EtSH adsorbed on bare anatase TiO2(101), 0.86 intact molecules per nm² by RPA+rSE@PBEsol//r2SCAN+rVV10 (remark: this method missed its lab check) -> adsorption energy (negative if bound) -1.15 eV
a free-standing (201) film of 5 cation layers cut from antipolar orthorhombic (Pbca) ZrO2, indexed on a 10.1 × 5.3 × 5.1 Å cell, bare by r2SCAN+rVV10 (remark: not checked against measurements) -> energy of the crystal that it was cut from relative to the bulk monoclinic (P21/c) phase 21.0 meV per cation